Ge (space group Fd-3m) (in tension along [110], other stresses relaxed) was studied in DFT (r2SCAN), where its transverse strain along [001] at 30% tensile strain equals -18.8 %.
Within LAK with a full core hole on r2SCAN geometries, an O atom (of a hydroxyl; neighbours In at 2.12 Å (which has 6 O), In at 2.27 Å (5 O), In at 2.31 Å (6 O); H at 1.002 Å; 1.0 Å from the defect) at interstitial H (charge +1; as a hydroxyl; nearest metals In at 2.7 Å, In at 2.7 Å, In at 2.8 Å, In at 2.8 Å and In at 2.9 Å) in non-crystalline In–Ga–Zn oxide with [In]:[Ga]:[Zn] = 10:1:1 (remark: such values missed their lab check; a learned potential made the glass) is found to have a ΔE_onset (O K-edge XAS, relative to the same atom without the defect) of 2.23 eV and an O K-edge NEXAFS centroid shift referenced to the same atom without the defect of 1.26 eV.
The initial uptake of tricarbonyl(trimethylenemethane)ruthenium after the inhibitor acetic acid (100 Pa; a layer with a one-molecule gap in each cell wherever it stays) on bare Ru(0001) versus amorphous HfO2 with 6.7 OH per nm² (precursor at 10 Pa) was studied in transition-state theory on optB88-vdW//r2SCAN+rVV10 (no better than guessing on published processes) (remark: r2SCAN+rVV10 missed its lab check on sticking probabilities; first steps on ideal surfaces, not a film's selectivity; one patch of a glass that a learned potential made; the limits are for a further step that takes 1 s or no time; this approach missed its lab check on selectivity; uptake on HfO2 may be too high; uptake on Ru(0001) is rough), where its lower limit of log10 of the uptake-rate ratio Ru(0001)/HfO2 at 150 °C equals -10.0, its lower limit of log10 of the uptake-rate ratio Ru(0001)/HfO2 at 250 °C equals -8.0, its upper limit of log10 of the uptake rate on Ru(0001) over that on HfO2 at 150 °C equals -7.9 and its upper limit of log10 of the uptake rate on Ru(0001) over that on HfO2 at 250 °C equals -6.6.
The band of the twist of SiH2 bonded to C and Ge (mixed with the rock of CH3 bonded to Si; one mode per cell) at the reacting site after the step SiH3CH3(g) → SiH2CH3* + H* (at neighbouring atoms of two dimers in one row (bare Ge and bare Ge)) on clean 2×1-reconstructed Si(001) surface (2.4 nm² per periodic cell) was studied in rev-vdW-DF2 (remark: not checked against measurements; the product may have lower forms), where its infrared intensity per cell for polarization perpendicular to the surface equals 0.0 km/mol.
electron-impact dissociative attachment of AlBr3(C2H4) gas forming AlBr2(C2H4) and Br⁻ was studied in r2SCAN-D4//ωB97X-D3(BJ) (remark: not checked against measurements), where its thermochemical threshold Eth(0 K) equals 0.21 eV.
Within ωB97M-V//ωB97X-D3(BJ), Al(SH)⁻ formation through loss of neutral SH in DEA to gaseous Al(SH)2 (remark: not checked against measurements) is found to have a thermochemical threshold Eth(0 K) of 1.96 eV.
An O atom (bonded to 2 Ga and 1 Zn; 3.26 Å from the defect) at interstitial H (charge +1; as a hydroxyl; nearest metals In at 2.4 Å, Ga at 2.5 Å, Ga at 2.6 Å, Ga at 2.8 Å and Ga at 3.0 Å) in non-crystalline In–Ga–Zn oxide with [In]:[Ga]:[Zn] = 1:4:1 was studied in DFT (r2SCAN) (remark: not checked against measurements; a learned potential made the glass; without the cell's charged background, about 0.2 eV higher per unit of positive charge; with the core hole its sign may differ), where its O 1s XPS binding energy shift (initial-state approximation) referenced to the mean of all O sites in the defect-free film equals 0.36 eV and its initial-state ΔBE(O 1s) vs. the same atom without the defect equals 0.16 eV.
Within r2SCAN+rVV10, an inhibitor layer of 3-hexyne (bound by hexyne → C6H9* + ½ H2) on clean (111) surface of platinum (A = 1.67 nm², θ = 0.6 molecules nm⁻²) is found to have a mean C-Pt bond length to the surface of 2.09 angstrom, a mean Bader charge of the largest adsorbed fragment of a molecule of 0.02 e and an inhibitor-induced change in the dipole moment of the cell, relative to the uninhibited surface, positive if its positive end points away from the surface of 0.70 e Å.